According to LC-ωPBE-D3(BJ)/SMD//B3LYP-D4, the aqueous cleavage of the Si-N bond of Si(OH)3-NHSiH3 (a cluster model of silicon nitride) by water (helped by H3PO4) (3 further explicit waters, etchant at 1 mol/L, associative path) (remark: this method missed its lab check; ωB97M-V's Si-N barriers are far below those from measured etch rates) has an overall free-energy barrier ΔG‡ (25 °C, largest climb from the reactants or any earlier minimum) of 41.6 kJ mol⁻¹ and a log10(k_Eyring/s⁻¹) per bond at 25 °C with 1 mol/L etchant of 5.5.
According to LDA on r2SCAN geometries, the (110) APB in AlIr in Pm3̄m, no. 221 (with a shift of 1/2[1-11], after sliding sideways from the ideal structure, under 3% tensile strain along the plane's normal, counting the work against that constant stress) (remark: the same calculation in r2SCAN missed its lab check) has a fault energy per unit area of 295 mJ/m².
According to ωB97M-V/SMD//B3LYP-D4, splitting of SiF₃–CH₃ (a cluster mimicking low-k organosilica) at the Si–C bond by HF₂⁻ under aqueous conditions (3 further explicit waters, etchant at 1 mol/L, associative path) (remark: this method missed its lab check) has an electronic energy of the exit-channel complex relative to the separated-reactant asymptote of -148.7 kJ mol⁻¹.
At the r2SCAN+rVV10 level, HfCl₄ adsorbed on Cl-terminated Si(100)-(2×1) with one Cl per dimer atom (coverage 0.85 per nm², intact) shows a Bader net charge on the adsorbed molecule or its fragments of 0.00 e and a vacuum energy level shift on adsorption of 0.12 eV.
According to r2SCAN+rVV10//rev-vdW-DF2, cleavage of iodine from surface-bound SiF₃I, with SiF₃ and I both staying adsorbed, on C54-TiSi₂(111) terminated by silicon (remark: not checked against measurements) has an energy change of the surface reaction, each species adsorbed on its own of -0.89 eV.
At the RPBE on rescaled rev-vdW-DF2 geometries level, the S_Al point defect in the uppermost plane of the Al-terminated (110) facet of γ-TiAl (indices of the four-atom cell) (remark: the same calculation in rev-vdW-DF2 missed its lab check on pure metals) shows a substitutional formation energy E_f (μ_S from gaseous H₂S minus H₂, μ_Al from bulk solid Al) of -0.98 eV and a solute segregation energy (zero at the corresponding site 5.5 Å deep, negative where this site is more stable) of -1.88 eV.
According to harmonic transition-state theory on rev-vdW-DF2, the reaction Al(C2H5)* + H* → Al* + C2H6* on Al-terminated θ-CuAl2(001) (remark: this method missed its lab check on barriers; a lower minimum lies just before the saddle) has a log10(kf/s⁻¹) at 200 °C, per site at unit coverages of -1.7, a log10(kf/s⁻¹) at 300 °C, per site at unit coverages of 0.8 and a log10(kf/s⁻¹) at 400 °C, per site at unit coverages of 2.5.
At the rev-vdW-DF2 level, the CHCHCCHCHC/Co(0001) adsorption system shows a net adsorbate charge (Bader partitioning of the electron density) of -1.32 e, a work function change upon adsorption at one adsorbate per 0.85 nm² of -0.81 eV and a largest harmonic frequency of the adsorbed species of 3056 cm^-1.
According to PBEsol on rescaled r2SCAN geometries, a free-standing 0.72 nm thick (100) film of NiAl in Pm-3m (5 atomic layers, both faces Al-terminated, with 6.1 F atoms/nm² adsorbed in an ordered layer on the top face) (remark: this method missed its lab check on elements' work functions) has a (Φ_top + Φ_bottom)/2 of 4.89 eV.
At the r2SCAN+rVV10 level, wurtzite-type AlN with lutetium substituted on 33.3% of the cation sites ((0001) film at +1% biaxial strain, one quasi-random Al32Lu16N48 cell, uniform polarization reversal through the layered hexagonal structure) (remark: not checked against measurements) shows a ferroelectric switching barrier of 256.8 meV per formula unit, an E_reversed − E_initial (dopants fixed in place) of 1.7 meV per formula unit and a spontaneous polarization Ps (half the switched charge along c) of 103.0 μC/cm².
At the ωB97M-V//r2SCAN+rVV10 level, the reaction N-Hf(C5H5)(NMe2)2* + NH3 + NH3 → N-Hf(C5H5)(NH2)(NMe2)* + HNMe2 + NH3 (co-reactant's ligand exchange; following N-H* + HfCp(NMe2)3 → N-Hf(C5H5)(NMe2)2* + HNMe2; the grafted Hf is bonded to one NH of the surface) on β-Si₃N₄(0001) terminated with 6.0 NH₂ and 6.0 NH groups per nm² (1.50 nm² cell) (remark: not checked against measurements) shows an E_ads of both co-adsorbed molecules before reaction (negative if bound) of -0.78 eV, an overall reaction energy, from separated reactants to separated products of 0.11 eV, an energy of the separated products relative to the separated reactants, at the best site found of -0.13 eV, a reaction energy from separated reactants to adsorbed products, before desorption of -0.38 eV and a desorption energy E_des of both volatile products of 0.49 eV.
According to r2SCAN+rVV10, Ca-Zr co-doped wurtzite AlN with 8.33% Ca and 8.33% Zr on the cation sites ((0001) film at -1% biaxial strain, one quasi-random Al40Ca4Zr4N48 cell) has a cell volume divided by the number of cation sites of 22.20 Å^3, a c/a ratio of 1.603, a mean dimensionless internal parameter, u of 0.3830 and a mean biaxial stress (tension positive) of -3.8 GPa.
According to ωB97M(2)//PBE0-D3(BJ), the gas-phase reaction ZnCl(NMe2) → ZnHCl + MeN=CH2 (remark: not checked against measurements) has a ΔH‡ (298 K), one step of 184.7 kJ mol⁻¹.
At the rev-vdW-DF2//r2SCAN+rVV10 level, ZrCl4 adsorbed on bare TiN(100) (1.16 nm² cell) (remark: not checked against measurements) shows a molecular adsorption energy (negative if bound) of -3.38 eV.
According to r2SCAN + SOC, RuLuB₂ in Pnma, no. 62 (r2SCAN structure, axes b < a < c) has a Fermi velocity averaged over the Fermi surface of 1.89 ×10⁵ m/s.
At the LC-ωPBE-D3(BJ)/SMD//B3LYP-D4 level, the aqueous cleavage of the Si-O bond of Si(CH3)2(OH)-OSi(OH)3 (a cluster model of a low-k organosilicate) by water (helped by H3PO4) (3 further explicit waters, etchant at 1 mol/L, associative path) (remark: this method missed its lab check) shows an overall free-energy barrier ΔG‡ (25 °C, largest climb from the reactants or any earlier minimum) of 104.6 kJ mol⁻¹ and a log10(k_Eyring/s⁻¹) per bond at 25 °C with 1 mol/L etchant of -5.5.
According to r²SCAN, an In atom (bonded to 5 O; 2.84 Å from the defect) at interstitial H (charge -1; as a hydroxyl; nearest metals In at 2.5 Å, Zn at 2.7 Å, In at 2.8 Å, In at 2.8 Å and In at 3.1 Å) in In-Ga-Zn oxide (amorphous, 2:1:3 metal atomic ratio) (remark: such values missed their lab check, which had only other elements; a learned potential made the glass; it may ionize in a larger cell; metals trap two of the electrons, and in HSE06 such forms are almost never as stable as charge +1; includes a lasting rearrangement of the glass) has a ¹¹⁵In nuclear quadrupole coupling constant (C_Q) of 136 MHz and an asymmetry parameter η of the electric field gradient tensor of 0.48.
At the HSE level, H in an interstitial position neighboring a Si-on-C antisite (Hᵢ–Si_C) in 4H-SiC in P6₃mc, no. 186 (4H polytype, charge 0, spin 1/2, on the hexagonal site of C, about Cs symmetry, nucleus: Si with 1 H at 1.66 Å and 4 Si at 2.15 to 2.19 Å, part of the defect, 1.66 Å from the atom with the most spin) (remark: this charge is never the stable one) shows a N↑ − N↓ in the atom's Voronoi cell of 0.129 electrons, a local s-channel spin population (PAW-sphere projection) of 0.004 electrons, an integrated p spin density inside the atomic PAW sphere of 0.025 electrons and a d contribution to the site's PAW-sphere spin magnetisation of 0.036 electrons.
According to rev-vdW-DF2//r2SCAN+rVV10, the reaction O-H* + SnMe(NMe2)3 → O-SnMe(NMe2)2* + HNMe2 (first ligand exchange) on (010)-oriented β-Ga₂O₃ with a hydroxylated surface, 5.8 terminal and 5.8 bridge-bonded OH per nm² (1.37 nm² cell) (remark: not checked against measurements) has an adsorption energy of the reactant before it reacts (negative values mean binding) of -1.11 eV, an overall reaction energy, from separated reactants to separated products of -0.66 eV, an energy of the separated products relative to the separated reactants, at the best site found of -1.31 eV, a reaction energy from separated reactants to adsorbed products, before desorption of -1.55 eV and a product desorption energy of 0.89 eV.
According to optB88-vdW//rev-vdW-DF2, cyclo[C(CH2CH3)(SiI3)CHCHCHCH] adsorbed on Si-terminated NiSi2(111) (remark: the same calculation in rev-vdW-DF2 missed its lab check) has an adsorption energy ΔE_ads (exothermic negative) of -1.23 eV and a formation energy with CH₄(g), SiH₄(g), HI(g) and H₂(g) as reference species of 3.66 eV.
At the r²SCAN level, the asymmetric 27.8° grain boundary (2 -8 7)/(-10 4 1) (Σ13) in fcc Cu shows a largest-hole radius (distance to nearest atomic nucleus) of 1.96 Å.
According to PBEsol on r2SCAN geometries, Ta substituting for Ir at the unstable stacking fault for 1/6[112̄] slip on (111) in Ir in Fm3̄m, no. 225 (remark: not checked against measurements) has a ΔE_seg (site adjacent to the fault plane, nearest position, negative = segregation favored) of -0.055 eV and a minimum segregation energy among sites near the fault, negative if attractive of -0.179 eV.
According to r²SCAN, an O atom (bonded to 3 In and 1 Ga; 3.36 Å from the defect) at an O vacancy (charge +2; the missing O was bonded to 1 In, 1 Ga and 1 Zn; nearest metals In at 2.1 Å, Ga at 2.3 Å, Zn at 2.4 Å, In at 3.0 Å and In at 3.4 Å) in InGaZnO₄ in the amorphous state (remark: such values missed their lab check; a learned potential made the glass; the sign means little, as η is near 1) has a C_Q (e²qQ/h) of ¹⁷O of 3.65 MHz and an asymmetry parameter η of the electric field gradient tensor of 0.92.
According to transition-state theory on optB88-vdW//r2SCAN+rVV10, (cyclopentadienyl)tris(dimethylamido)hafnium adsorbed on a full inhibitor layer of 2,2,6,6-tetramethyl-3,5-heptanedione (enol) (bound by Hthd + OH* → C11H19O2* + H2O; 1.4 per nm²), less one molecule per cell, on non-crystalline SiO₂ with 4.1 surface OH groups per square nanometer (1.45 nm² cell) (remark: not checked against measurements; one patch of a glass that a learned potential made; the slab has a lower form; with estimated vibrations) has a molecular desorption activation energy from the local Arrhenius slope at 250 °C of 1.22 eV, a log10 k_des (k_des in s⁻¹) for desorption of the intact molecule at 150 °C of 4.5, a log10 k_des (k_des in s⁻¹) for desorption of the intact molecule at 250 °C of 7.4 and a log10 k_des (k_des in s⁻¹) for desorption of the intact molecule at 350 °C of 9.2.
At the r2SCAN+rVV10 level, TiO₂ crystallized in the anatase phase ((100) film at -1% biaxial strain, space group Imma, the ideal anatase cell's axes) (remark: this method missed its lab check; r2SCAN+rVV10 missed a lab check of how strain shifts anatase's soft mode) shows a soft-mode frequency along the a axis of 219 cm^-1, a soft-mode frequency along the b axis of 262 cm^-1, a frequency of the soft mode polarized along c of 351 cm^-1, an a-axis soft-mode contribution normalized to the a-axis ionic dielectric constant of 0.85, a fraction of the b-axis ionic permittivity due to the soft mode of 0.75 and a relative contribution of the soft mode to the lattice dielectric constant along c of 1.
At the scalar-relativistic LDA level, an isolated neutral Ge–Nb atom pair (lowest electronic state found, relative to the separate atoms) (remark: not checked against measurements) shows an interatomic potential at 0.3 Å of 8319.2 eV, an interatomic potential at 0.35 Å of 5605.7 eV, an interatomic potential at 0.4 Å of 3874.0 eV, an interatomic potential at 0.45 Å of 2774.1 eV, an interatomic potential at 0.5 Å of 2051.5 eV and an interatomic potential at 0.6 Å of 1091.5 eV.
According to LAK on r2SCAN geometries, a Zn atom (neighbours O at 1.94, 2.00, 2.02 and 2.03 Å; nearest metal Zn at 2.78 Å; 4.99 Å from the defect) at an O vacancy holding one H (charge 0; as H on metal; the missing O was bonded to 1 Ga and 3 Zn; nearest metals Ga at 1.9 Å, Zn at 2.4 Å, Zn at 2.6 Å, Ga at 2.8 Å and Zn at 2.9 Å) in non-crystalline Ga-Zn oxide of metal composition Ga:Zn = 1:1 (remark: not checked against measurements; a learned potential made the glass; the isotropic part lacks core polarization; this form is never the stable one in HSE06) has an isotropic ⁶⁷Zn hyperfine coupling constant of -11.6 MHz, a ⁶⁷Zn hyperfine tensor eigenvalue closest to zero of -7.7 MHz, an intermediate-magnitude ⁶⁷Zn A-tensor principal component of -12.3 MHz and a principal ⁶⁷Zn hyperfine coupling constant of largest magnitude of -15.0 MHz.
At the rev-vdW-DF2 with spin-orbit coupling level, a two-layer SnS₂ slab with parallel orientation and AbC-AbC stacking order (sites lettered from the bottom, anions in capitals) (remark: not checked against measurements) shows a theoretical band gap of 1.41 eV.
According to r2SCAN ΔSCF on r2SCAN+rVV10 geometries, a surface Hf atom (bonded to 6 O and 2 H, and to B of the adsorbate; 1.3 Å below the adsorbate-free surface's top heavy atom) beside reacted B2H6 (rearranged) on clean (1̄11) face of HfO₂ in the monoclinic phase (coverage 0.76 per nm²) (remark: its lab check passed, but had no case like this; other products may be lower; less sure for a transition metal in a compound) has a Hf 4f7/2 CLS relative to the substrate component of 0.11 eV, a Hf 4f7/2 XPS shift due to initial-state effects, measured from the substrate's own peak of 0.07 eV and a final-state component of the Hf 4f7/2 CLS (referenced to the substrate line) of 0.04 eV.
According to r2SCAN+rVV10, bare Mo(100) following sulfur adsorption, 10.1 × 10¹⁴ cm⁻² S added (0.79 nm² cell) (remark: from a provisional projection; r2SCAN+rVV10's magnetism here may be an artefact) has a mean ICOHP per S-Mo bond, added S with 5 Mo neighbors of -2.42 eV and an ICOBI bond index of the S–Mo bonds, averaged over added S with Mo coordination number 5 of 0.38.
At the DD-PBE0 level, a single F-for-O substitution in an amorphous oxide with cation composition In:Ga:Zn = 2:2:1 (at an O site originally bonded to In at 2.05 Å, In at 2.07 Å, In at 2.14 Å, Fermi level at the conduction band minimum, against ½F2 and ½O2) (remark: a learned potential made the glass; not checked against measurements; one site in one model; includes a lasting rearrangement of the glass) shows a defect formation energy, q = -1 of 0.29 eV.
At the r2SCAN with semicore states level, an O atom (bonded to 1 In and 3 Zn at 1.96 to 2.20 Å) in In-Ga-Zn oxide (amorphous, 5:1:3 metal atomic ratio) (defect-free, quenched sample 4) (remark: such values missed their lab check; a learned potential made the glass; the sign means little, as η is near 1) shows a C_Q (e²qQ/h) of ¹⁷O of -2.16 MHz.